1. C1 Y6 Zn23 (Fm-3m): DFT (r2SCAN) formation energy -0.39 eV per atom
2. La2 Ni1 Pd1 Si4 (Amm2): DFT (r2SCAN) Vzz at the Ni nucleus 2.03 ×10²¹ V/m², nickel electric field gradient (EFG) asymmetry parameter 0.48, magnitude of the Ni quadrupole coupling constant 7.94 MHz, highest ν_NQR(Ni) 4.12 MHz, Vzz at the Pd nucleus 2.12 ×10²¹ V/m², palladium electric field gradient (EFG) asymmetry parameter 0.77
3. Ca1 Hf1 O8 P2 (P-3m1): r2SCAN shifted to the HSE06 gap long-wavelength refractive index 1.70, electronic contribution to the dielectric constant 2.88, index of refraction at 589 nm 1.71, double refraction at long wavelengths 0.042, optical birefringence at 589 nm 0.043, Abbe value 56
4. Ge3 K2 Te5 (C2/m): r2SCAN shifted to the HSE06 gap + spin-orbit coupling RI at 589 nm (15° from the c axis) 2.64, index of refraction at 589 nm along a principal axis tilted 47° from a 3.23, index of refraction for b-polarized light (589 nm) 3.40
5. Bi4 Pt1 Rh1 (P2_1/c): r2SCAN+rVV10 average atomic basin volume of rhodium from Bader analysis 20.5 Å^3, average atomic basin volume of platinum from Bader analysis 24.0 Å^3, average atomic basin volume of bismuth from Bader analysis 26.1 Å^3
6. Co1 Ge2 O6 Zn1 (P2_1/c): r2SCAN+U max. atomic-sphere spin moment ms 2.62 μB, altermagnetic stabilisation energy, min E_other − min EAM -2.3 meV per magnetic atom
7. Ba3 In1 Mg2 (Cmmm): DFT (r2SCAN) ρλ along the worst axis 28.7 ×10⁻¹⁶ Ω m²
8. Ag1 B2 Cl8 K1 (R-3): hybrid DFT (HSE06) theoretical direct band gap 5.90 eV, theoretical band-gap energy (incl. SOC) 5.65 eV
9. Na2 Pb3 Te4 (C2/m): r2SCAN+rVV10 average volume per atom 37.4 Å³ per atom
10. Al1 Ge3 Ni4 (Cm): DFT (r2SCAN) nearest-neighbour Ni–Ge distance 2.37 Å, nearest-neighbour Ni–Al distance 2.41 Å
11. C15H7BBr4F2N2 (C2/c): r2SCAN+rVV10 formation energy -0.21 eV per atom
12. Cs6Ni5F16 (Cmce): r2SCAN+U electron mass parallel to the a-axis 45 m₀
13. Cu1 La1 Si2 (Cmcm): DFT (r2SCAN) reflectance at a wavelength of 450 nm 48 %, reflectance at a wavelength of 550 nm 54 %, reflectance at a wavelength of 633 nm 57 %, reflectance at a wavelength of 650 nm 57 %
14. Li2 Ra1 Se2 (I4/mmm): DFT (r2SCAN) Vzz at the Li nucleus 0.00 ×10²¹ V/m², Vzz at the Ra nucleus -2.68 ×10²¹ V/m², radium electric field gradient (EFG) asymmetry parameter 0.00, Vzz at the Se nucleus -1.11 ×10²¹ V/m², selenium electric field gradient (EFG) asymmetry parameter 0.00
15. Bi2 Sb3 Te1 Y6 (C2/m): r2SCAN+rVV10 elastic constant C46 -9.1 GPa
16. Ga3 Ge2 Ir1 La3 (P-62m): DFT (r2SCAN) bulk modulus 79 GPa
17. Ga2 Mg1 Sc3 (P4/mmm): DFT (r2SCAN) real relative permittivity (n² − k²) at 633 nm -5.8, ε″(633 nm) 25
18. Au3 O2 Rb9 (P-3m1): DFT (r2SCAN) hyperbolic bandwidth 0.00 eV, average interband ε₂ between 800 and 2500 nm 3.2
19. Mn(CO3)(SO4) (P21/m): r2SCAN+U+rVV10 effective mass of electrons in the layer plane 0.64 m₀, me* (DOS) 6.6 m₀, Nc at 300 K 4.3e+20 cm⁻³, energy of the next same-spin conduction band above the lowest conduction band 1.06 eV, effective mass of a hole (m*h) 11 m₀, mh* (∥ layers) 8.4 m₀
20. Co1 La6 Rh1 (R-3): DFT (r2SCAN) mean Bader charge on lanthanum atoms 0.64 e, mean Bader charge on cobalt atoms -1.83 e, mean Bader charge on rhodium atoms -2.01 e
21. Gd4 Hf3 O12 (P-1): hybrid DFT (HSE06) theoretical direct band gap 5.87 eV, theoretical band-gap energy (incl. SOC) 5.79 eV
22. Na3FeSiO4(CO3) (P21/m): r2SCAN+U E_hull 0.0 meV/atom, mass per unit volume 3.07 g/cm³
23. C3 Sc3 W1 (Cmcm): DFT (r2SCAN) average atomic basin volume of scandium from Bader analysis 10.1 Å^3, average atomic basin volume of tungsten from Bader analysis 21.2 Å^3, average atomic basin volume of carbon from Bader analysis 15.8 Å^3
24. Al3 Cu12 Ge1 (P4/mmm): DFT (r2SCAN) mean Bader charge on copper atoms -0.39 e, mean Bader charge on aluminum atoms 1.61 e, mean Bader charge on germanium atoms -0.13 e